According to a mean-field microkinetic model on r2SCAN+rVV10//rev-vdW-DF2 (worse than guessing on published processes), MoI4/SiH2Cl2 thermal ALD of Mo3Si (MoI4 dosed first) on Si-terminated Mo3Si(110) (doses: 10 Pa for 2 s then 100 Pa for 10 s, with 5 s purges) (remark: this model missed its lab check; growth from the precursor alone may be false; some by-products' volatility is assumed; unlimited, CVD-like growth from an endless supply of gas, off the film's composition, with solid MoI2 favoured; the amount may depend on the film's assumed reach) has a net Mo GPC at 300 °C of 22 atoms/nm² and a net Si GPC at 300 °C of 44 atoms/nm².
At the a mean-field microkinetic model on RPBE//rev-vdW-DF2 (worse than guessing on published processes) level, ABC-type thermal ALD of Mo on Mo(110) (A = MoCp(CO)2(NO), B = CH3CH2I, C = H2) (doses: 10 Pa for 2 s then 100 Pa for 10 s then 100 Pa for 10 s, with 5 s purges) (remark: this model missed its lab check; the model has no sink for the precursor's carbon, so any that stays limits growth; no growth of Mo, with solid C favoured; that may be false, as this functional puts deposition too far uphill; not yet steady) shows a net Mo GPC at 300 °C of 0.00 atoms/nm².
At the a mean-field microkinetic model on r2SCAN+rVV10//rev-vdW-DF2 (worse than guessing on published processes) level, thermal ALD of MoSi2 on Si-terminated tetragonal MoSi2(112) from MoCl5, then SiH4 (doses: 10 Pa for 2 s then 100 Pa for 10 s, with 5 s purges) (remark: this model missed its lab check; some by-products' volatility is assumed; saturation is unsure, as dense layers rebuild the surface; etching; that may be false, as this functional puts deposition too far uphill; the amount may depend on the film's assumed reach) shows a net Mo GPC at 300 °C of -4.1 atoms/nm², a net Si GPC at 300 °C of -8.1 atoms/nm², a net Mo GPC at 400 °C of -5.0 atoms/nm² and a net Si GPC at 400 °C of -10 atoms/nm².